DFT results

* transition state of the gas-phase ligand exchange Hf(N(CH3)2)3Cp + Si2H6 → HfH(N(CH3)2)2Cp + CH3N(CH3)SiH2SiH3, reaction path with 2S+1 = 1: ωB97X-D3(BJ) r(Si–N) for the bond being formed 2.48 Å, Mayer bond order (MBO) of the Si–N bond being formed 0.18
* fourth transition state in the aqueous cleavage of the Si-N bond of SiCl(OH)2-NHSiH3 (a cluster model of nitride with leftover Cl) by F⁻ with NH4⁺, 3 further explicit waters, etchant at 1 mol/L, its parts already together, associative path; at this point: Si-N breaks: B3LYP-D4/C-PCM Si–N_LG distance (LG: leaving group) 2.446 Å, imag. freq. (abs. value) 175 1/cm
* fourth intermediate in the aqueous cleavage of the Si-N bond of Si(NH2)2(OH)-N(SiH3)2 (a cluster model of silicon nitride) by two HF, 3 further explicit waters, etchant at 1 mol/L, its parts already together, associative path; at this point: adduct: B3LYP-D4/C-PCM Si–N_LG distance (LG: leaving group) 1.951 Å
* first transition state for Si-N bond cleavage in the silicon nitride cluster model SiF3-NHSi(NH2)3 by H3PO4 in water, 3 further explicit waters, etchant at 1 mol/L, associative path; at this point: Si-O forms: B3LYP-D4/C-PCM Si–N_LG distance (LG: leaving group) 1.698 Å, imag. freq. (abs. value) 174 1/cm, bond-forming Si–O distance 2.278 Å, angle between the forming bond and the leaving-group bond 85 °
* the second intermediate in the aqueous cleavage of the Si-N bond of Si(NH2)(OH)2-NHSiH3 (a cluster model of silicon nitride) by HO2⁻ (keeping its O-O bond), 3 further explicit waters, etchant at 1 mol/L, associative path; at this point: adduct: B3LYP-D4/C-PCM Si–N_LG distance (LG: leaving group) 2.083 Å
* intermediate in the aqueous cleavage of the Si-N bond of Si(NH2)2F-N(SiH3)2 (a cluster model of silicon nitride) by OH⁻ with N(CH3)4⁺, 3 further explicit waters, etchant at 1 mol/L, its parts already together, associative path; at this point: adduct: B3LYP-D4/C-PCM Si–N_LG distance (LG: leaving group) 1.783 Å, d(Si–O) of the new bond 1.784 Å, angle between the newly formed bond and the leaving-group bond 94 °
* the third transition state in the aqueous cleavage of the Si-N bond of Si(NHSiH3)(NH2)2-NHSiH3 (a cluster model of silicon nitride) by H2F3⁻, 3 further explicit waters, etchant at 1 mol/L, associative path; at this point: Si-F forms: B3LYP-D4/C-PCM Si–N_LG distance (LG: leaving group) 1.758 Å, imag. freq. (abs. value) 106 1/cm, bond-forming Si–F distance 2.604 Å, angle between the forming bond and the leaving-group bond 163 °
* transition state 2 for Si-N bond breaking by H2O in the silicon nitride model cluster Si(NH2)2(OH)-NHSiH3 in water, 6 further explicit waters, in pure water, associative path; at this point: H transfer: B3LYP-D4/C-PCM Si–N_LG distance (LG: leaving group) 1.737 Å, imag. freq. (abs. value) 756 1/cm
* second transition state in the aqueous cleavage of the Si-N bond of Si(NH2)2(OH)-N(SiH3)2 (a cluster model of silicon nitride) by F⁻ with NH4⁺, 3 further explicit waters, etchant at 1 mol/L, its parts already together, associative path; at this point: H transfer: B3LYP-D4/C-PCM Si–N_LG distance (LG: leaving group) 1.753 Å, imag. freq. (abs. value) 996 1/cm
* second transition state in the aqueous cleavage of the Si-N bond of SiCl(OH)2-NHSiH3 (a cluster model of nitride with leftover Cl) by HF2⁻ with NH4⁺, 3 further explicit waters, etchant at 1 mol/L, its parts already together, associative path; at this point: 2 H transfers: B3LYP-D4/C-PCM Si–N_LG distance (LG: leaving group) 1.800 Å, imag. freq. (abs. value) 999 1/cm